barium lanthanum copper antimonide BaLaCu2Sb2 in P-3m1
functional: r²SCAN+rVV10
L* value: 73
CIE 1976 a* coordinate: 5
b* coordinate in CIELAB colour space: 10
chroma C*: 11

Zn2PI in I-42d
functional: r²SCAN+rVV10
closest Zn–P contact distance: 2.28 Å
closest Zn–I contact distance: 2.87 Å

intermetallic MnRh4AgGa2 in P4/mmm
functional: r²SCAN
net spin moment: 0.00 μB per atom

intermetallic Tm6Ni2Sn in Immm
functional: r²SCAN
Drude plasma frequency: 1.58 eV
vF,rms: 1.77 ×10⁵ m/s
ρ0λ product: 38.5 ×10⁻¹⁶ Ω m²
ωp,min: 1.53 eV
maximum plasma energy ħω_p: 1.62 eV
electrical resistivity times electron mean free path (ρ·λ) for transport along the best axis: 35.3 ×10⁻¹⁶ Ω m²

LiPbSbS3 in P21/m
functional: r²SCAN
E_f: -0.66 eV/atom

copper zinc hafnium sulfide Cu2ZnHfS4 in I-42m
functional: HSE
theoretical Eg^dir: 2.40 eV
theoretical energy gap including spin-orbit interaction: 2.36 eV
theoretical smallest direct gap including spin–orbit coupling (SOC): 2.36 eV

Sr2CuO2F2 in I4/mmm
functional: r²SCAN
Néel temperature: 225 K
magnetic ordering temperature in the mean-field approximation: 449 K
Weiss temperature: -295 K
width of the magnon spectrum: 541 meV
max. magnon speed: 170 km s⁻¹

Rb5EuMo4O16 in P2/m
functional: r²SCAN
average QTAIM charge of Rb: 0.89 e
average QTAIM charge of Eu: 2.19 e
average QTAIM charge of Mo: 2.69 e
average QTAIM charge of O: -1.09 e

K3Yb(BO3)2 in Pnnm
functional: r²SCAN
E_hull: 0.0 meV atom⁻¹
crystal binding energy relative to isolated atoms: 5.44 eV/atom
density: 3.93 g/cm³
heat of formation with spin-orbit effects included: -2.616 eV/atom

strontium calcium scandium oxide SrCa2Sc6O12 in P-3
functional: r²SCAN shifted to the HSE06 gap
threshold energy for direct absorption of 1 per micrometer: 5.16 eV
theoretical absorption edge offset above Eg: 0.60 eV
threshold energy for direct absorption of 10 per micrometer: 6.29 eV
direct-transition absorption coefficient α(589 nm): 0.00 per μm
η_max of an ideal 0.5 μm thick solar cell (direct transitions only): 0.0 %

silver manganese chloride Ag2MnCl4 in I-42m
functional: r²SCAN+U+rVV10
E_f: -0.96 eV/atom

intermetallic SrIrIn6 in P4/mmm
functional: r²SCAN
E_f: -0.37 eV/atom